Computed values

a shorted capacitor of wurtzite Al0.67Sc0.33N (0001) on Ti-ended TiN(111) and under Ru(0001) (8 cation planes thick, ordered alloy with zigzag chains of the rarer cation, rock-salt TiN and hcp Ru strained to fit the film, abrupt single-domain model, polarized away from the top interface, at the interface that the polarization points toward) was studied in r²SCAN+rVV10 (remark: not checked against measurements; the bottom electrode is strained by up to 5.6%), where its interfacial Sc–Ti contact density (Sc in the film, Ti in the electrode) equals 25.3 per nm², its shortest distance from a film scandium atom to an electrode titanium atom equals 2.78 Å, its average Sc(film)–Ti(electrode) contact distance equals 3.68 Å, its interfacial Al–Ti contact density (Al in the film, Ti in the electrode) equals 21.7 per nm², its shortest distance from a film aluminum atom to an electrode titanium atom equals 2.99 Å and its average Al(film)–Ti(electrode) contact distance equals 3.01 Å.
a wurtzite Al0.67Sc0.33N(0001) film sandwiched between Ti-terminated TiN(111) electrodes under short-circuit conditions (8 cation planes thick, ordered alloy with zigzag chains of the rarer cation, rock-salt TiN strained to fit the film, single domain, with 1/3 N added for each outermost cation at its top interface, polarized away from the top interface, at the interface that the polarization points away from) was studied in r²SCAN+rVV10 (remark: not checked against measurements; the electrode is strained by up to 5.6%; an interface reacted), where its interfacial Sc–Ti contact density (Sc in the film, Ti in the electrode) equals 14.5 per nm², its shortest distance from a film scandium atom to an electrode titanium atom equals 2.94 Å and its average Sc(film)–Ti(electrode) contact distance equals 3.26 Å.